DFT results

[EAM (force field)] rhombohedral NiAgCu5 (R3m): lowest optical phonon at the zone centre (negative if imaginary) = 35.64 cm⁻¹